ScAgSn2 (P4/mmm), (111) surface; r2SCAN; work function 4.15 eV
FeAl$_{6}$(110) surface (Cmcm), no spin; r2SCAN; work function 4.49 eV